Ga2Al5P4Sb3 (R3m), +4.5% biaxial strain in the (11-20) plane / DFT (r2SCAN) / a-axis lattice constant 4.192 Å / lattice parameter c 73.34 Å / mass density 3.527 g/cm3 / mean distance to the closest neighbouring atom 2.495 Å / shortest Sb–neighbor distance in the first coordination shell 2.610 Å / longest Sb–neighbour distance in the first coordination sphere 2.772 Å